DFT results

Formula; Symmetry; System; Functional; Remark; Result
hexagonal N2 Sn1 Ti3; P63/mmc; -; r²SCAN; -; bulk modulus K 182 GPa
HgGa4As4Se; R3m; -; r2SCAN's bands fitted to HSE06's (with spin-orbit coupling); -; Eg of the adopted band structure in HSE06 with spin-orbit interaction 0.90 eV
hexagonal MoTe2; -; -; HSE06 with spin-orbit coupling where it matters, over all directions; -; electron effective mass m* 0.53 m_e
tetragonal Pr1 Sb1 Te1; P4/nmm; -; r2SCAN+rVV10; 4f moments left out; net spin moment 0.00 μB per atom
orthorhombic Ge1 Sc1 Te4; Cmc21; -; r2SCAN+rVV10; -; "mean free path above which phonons carry half of the heat at 300 K (Boltzmann transport, r²SCAN) 18.2 nm; τ_4ph⁻¹/τ_tot⁻¹ for heat-carrying modes (r2SCAN-BTE, T = 300 K) 9.7 %"
monoclinic B1 Ga7 N8; Cm; -; HSE06; -; assured DOS mass md* for holes from HSE06 2.18 m_e
orthorhombic Al2 Ge1 N4 Zn1; Pmn21; temperature: 900, bands: hse06, carriers: electrons, doping: 19; r2SCAN's bands fitted to HSE06's (with spin-orbit coupling); -; Eg of the adopted band structure in HSE06 with spin-orbit interaction 4.42 eV
trigonal Mn1 S6 Ti2; P-3m1; -; r²SCAN; the magnetic order is undecided; "max. atomic moment 3.06 μ_B; volume magnetization μ0M 0.20 T; energy by which FM order is favored over the best competing order 0.0 meV per magnetic atom"